Computed values

1. AlB2-type TiB2 (space group P6/mmm), (11-20) surface, 9.1 Å film: DFT (LDA) (remark: doubtful: it includes the strain energy of another functional's geometry) surface energy per unit area 4.78 J/m^2
2. B1 KF, (001) surface plane, t_film = 15.9 Å: DFT (PBEsol) mean NN distance 2.632 Å, film thickness measured between the outermost atomic centers 13.24 Å, shortest interatomic distance 2.617 Å